Zr₂Ti₂C₃N (R3̄m) by SCAN+rVV10 -> electronic DOS in a window of about ±0.2 eV centered on the Fermi energy 0.218 states/eV per atom
SrMgSCl₂ (P2/m) by TASK (remark: doubtful) -> hole effective mass (harmonic mean over directions) 1.199 m₀
Co₃NiCu₂ (Amm2) by AM05 (remark: doubtful: it includes the strain energy of another functional's geometry) -> formation energy 0.13 eV atom⁻¹
FeV₂S₄ (C2/m) by SevenNet-l3i5 (machine-learned potential) -> volume per atom 14.5 Å3/atom
Ti₂GaC (R3m) by r²SCAN -> unit-cell parameter a 3.059 Å, lattice parameter c 20.19 Å, ρ 5.404 g/cm³, average nearest-neighbor distance 2.284 Å, shortest center-to-vertex distance in the Ti coordination polyhedron 2.091 Å, maximum distance from Ti to its first-shell neighbors 2.118 Å
LaInGa (P6₃/mmc) by HSE06 (remark: doubtful: it includes the strain energy of another functional's geometry) -> formation energy -0.65 eV atom⁻¹
Co₂NiIr₂Al₅ (P1), P1 order by PBEsol -> electronic DOS in a window of about ±0.4 eV centered on the Fermi energy 0.418 states/eV per atom, energy relative to the Cm ordering -10.89 meV/atom
Li₃BiSe₄ (I4̄2m) by PET-OMat-S (machine-learned potential) -> bulk modulus B 24 GPa